Calculated properties

hexagonal V6Zn2C (P-62m, hexagonal) was studied in r²SCAN, where its average Bader volume per V atom equals 11.5 Å3, its average Bader volume per Zn atom equals 16.4 Å3 and its average Bader volume per C atom equals 10.4 Å3.

cubic Ho5Mg24 (I-43m, cubic) was studied in r²SCAN, where its average Bader volume per Ho atom equals 25.3 Å3 and its average Bader volume per Mg atom equals 20.6 Å3.

tetragonal Zr2MnZn (P4/mmm, tetragonal) was studied in r²SCAN, where its average Bader volume per Zr atom equals 17.0 Å3, its average Bader volume per Mn atom equals 20.6 Å3 and its average Bader volume per Zn atom equals 20.2 Å3.

SrLa2Zn9 (R-3m) was studied in r²SCAN, where its average Bader volume per Sr atom equals 19.0 Å3, its average Bader volume per La atom equals 23.4 Å3 and its average Bader volume per Zn atom equals 18.9 Å3.

monoclinic Sr2AgIn6 (C2/m, monoclinic) was studied in r²SCAN, where its average Bader volume per Sr atom equals 21.4 Å3, its average Bader volume per Ag atom equals 25.3 Å3 and its average Bader volume per In atom equals 29.9 Å3.

orthorhombic Ac2InSbO7 (Imma, orthorhombic) was studied in r²SCAN, where its average Bader volume per In atom equals 12.4 Å3, its average Bader volume per Ac atom equals 21.0 Å3, its average Bader volume per Sb atom equals 9.5 Å3 and its average Bader volume per O atom equals 14.4 Å3.

Within r²SCAN+rVV10, orthorhombic BaGeS2 (Pmc2_1, orthorhombic) is found to have an average Bader volume per Ba atom of 25.1 Å3, an average Bader volume per Ge atom of 20.7 Å3 and an average Bader volume per S atom of 29.1 Å3.

Within r²SCAN, cubic Mg4Ir7Ge6 (Im-3m, cubic) is found to have an average Bader volume per Mg atom of 5.5 Å3, an average Bader volume per Ir atom of 21.0 Å3 and an average Bader volume per Ge atom of 16.0 Å3.

Within r²SCAN, La2Rh4PtSb3 (P-4m2) is found to have an average Bader volume per La atom of 21.3 Å3, an average Bader volume per Rh atom of 20.0 Å3, an average Bader volume per Pt atom of 21.8 Å3 and an average Bader volume per Sb atom of 21.5 Å3.

Within r²SCAN+U+rVV10, triclinic Cr(NH3)3Br3 (P-1, triclinic) is found to have an average Bader volume per Cr atom of 9.2 Å3, an average Bader volume per N atom of 14.7 Å3, an average Bader volume per H atom of 3.6 Å3 and an average Bader volume per Br atom of 36.5 Å3.

Within r²SCAN, monoclinic monobasic potassium phosphate (P2_1, monoclinic) is found to have an average Bader volume per K atom of 19.8 Å3, an average Bader volume per H atom of 1.3 Å3, an average Bader volume per P atom of 2.9 Å3 and an average Bader volume per O atom of 17.8 Å3.

Within r²SCAN, tetragonal Hf4GaP (I422, tetragonal) is found to have an average Bader volume per Hf atom of 17.8 Å3, an average Bader volume per Ga atom of 19.1 Å3 and an average Bader volume per P atom of 20.8 Å3.

Within r²SCAN, La2Ni2Zn (Immm) is found to have an average Bader volume per La atom of 22.9 Å3, an average Bader volume per Ni atom of 18.5 Å3 and an average Bader volume per Zn atom of 18.9 Å3.

Within r²SCAN, tetragonal Rb2PaUO6 (P4/mmm, tetragonal) is found to have an average Bader volume per Rb atom of 22.4 Å3, an average Bader volume per Pa atom of 15.7 Å3, an average Bader volume per U atom of 15.4 Å3 and an average Bader volume per O atom of 14.9 Å3.

tetragonal Sr2ScPt4Al3 (P-4m2, tetragonal) was studied in r²SCAN, where its average Bader volume per Sr atom equals 18.1 Å3, its average Bader volume per Sc atom equals 11.6 Å3, its average Bader volume per Pt atom equals 32.9 Å3 and its average Bader volume per Al atom equals 8.6 Å3.

monoclinic BiTeO4 (C2, monoclinic) was studied in r²SCAN, where its average Bader volume per Bi atom equals 17.5 Å3, its average Bader volume per Te atom equals 12.9 Å3 and its average Bader volume per O atom equals 13.4 Å3.